{"formula": "V_Si close to the interface between nitrided SiO₂ and the polar faces of 4H-SiC", "case": "1.3 Å into the 4H-SiC from interface 2, the C face, (000-1), of 4H-SiC against nitrided SiO2, at a site bonded to 2 C + 2 N", "xc": "TASK", "remark": "one site in one model; the defect moves or rebonds away from this site; includes a wider rearrangement of the stack; not converged with the cell's size; the same calculation in HSE06 missed its lab check", "(+2/0) charge transition level above the VBM of 4H-SiC [eV]": 1.18}